Simulation summary

Zr3Si (space group I4/mmm, tetragonal) by r²SCAN => lattice constant a 4.181 Å, lattice constant c 9.282 Å, density 6.178 g/cm³, mean distance to the nearest neighbour 2.956 Å
BaSrCaFeO5 (space group Imm2), at 8 GPa by PBEsol => lattice constant a 3.657 Å, lattice constant b 5.670 Å, lattice constant c 10.99 Å, density 5.841 g/cm³, mean distance to the nearest neighbour 2.073 Å, shortest distance from Ba to its first shell of neighbours 2.726 Å
MgGa2Se3Te (space group P1), +0.75% uniaxial strain along [010] by r²SCAN => lattice constant a 5.829 Å, lattice constant b 5.990 Å, lattice constant c 6.813 Å, density 4.566 g/cm³, mean distance to the nearest neighbour 2.477 Å, shortest distance from Se to its first shell of neighbours 2.425 Å
Li2TlI3 (space group P-4m2), at 1 GPa by r²SCAN => lattice constant a 4.290 Å, lattice constant c 10.74 Å, density 5.034 g/cm³, mean distance to the nearest neighbour 2.871 Å, shortest distance from I to its first shell of neighbours 2.702 Å, longest distance from I to its first shell of neighbours 2.735 Å
HP-bismuth sesquioxide (space group P31c, trigonal), under biaxial strain of +0.8% in the (0001) plane by r²SCAN => lattice constant a 7.866 Å, lattice constant c 6.079 Å, density 9.502 g/cm³, mean distance to the nearest neighbour 2.120 Å, shortest distance from O to its first shell of neighbours 2.115 Å, longest distance from O to its first shell of neighbours 2.407 Å; vs experiment: unstrained Bi2O3 (α, P21/c): density = 9.39 g/cm³
RbInSe (space group Cmcm, orthorhombic), under uniaxial strain of +1% in the [010] direction by r²SCAN => lattice constant a 4.107 Å, lattice constant b 18.54 Å, lattice constant c 5.366 Å, density 4.539 g/cm³, mean distance to the nearest neighbour 3.001 Å, shortest distance from Rb to its first shell of neighbours 3.467 Å
ordered Cs0.25Rb0.25K0.5I (space group P2/m, monoclinic), P = 2 GPa by r²SCAN => lattice constant a 8.579 Å, lattice constant b 4.931 Å, lattice constant c 8.713 Å, density 3.832 g/cm³, mean distance to the nearest neighbour 3.453 Å, shortest distance from Cs to its first shell of neighbours 3.653 Å
ordered In0.5Al0.5P0.75Sb0.25 (space group Amm2, orthorhombic) by r²SCAN => lattice constant a 4.149 Å, lattice constant b 8.241 Å, lattice constant c 11.74 Å, density 4.122 g/cm³, mean distance to the nearest neighbour 2.471 Å
BaVO2H (space group P4/mmm, tetragonal) by r²SCAN => lattice constant a 4.005 Å, lattice constant c 3.895 Å, density 5.882 g/cm³, mean distance to the nearest neighbour 2.139 Å
InAlSe2Te (space group Cm), +0.8% biaxial strain in the (001) plane by r²SCAN+D3(BJ) => lattice constant a 6.976 Å, lattice constant b 3.890 Å, lattice constant c 9.693 Å, density 5.396 g/cm³, mean distance to the nearest neighbour 2.609 Å, shortest distance from Te to its first shell of neighbours 2.810 Å
BN (space group F-43m), -0.5% uniaxial strain along [111] by r²SCAN => lattice constant a 3.608 Å, density 3.509 g/cm³, mean distance to the nearest neighbour 1.557 Å, shortest distance from N to its first shell of neighbours 1.557 Å, longest distance from N to its first shell of neighbours 1.564 Å, mean transverse strain 0.038 %; vs experiment: unstrained BN (cubic, F-43m): a = 3.62 Å; unstrained BN (zincblende, F-43m): density = 3.45 g/cm³ (experimental, not X-ray)
Ti3Mo (space group Imma, orthorhombic) by r²SCAN => lattice constant a 6.489 Å, lattice constant b 6.598 Å, lattice constant c 6.163 Å, density 6.030 g/cm³, mean distance to the nearest neighbour 2.721 Å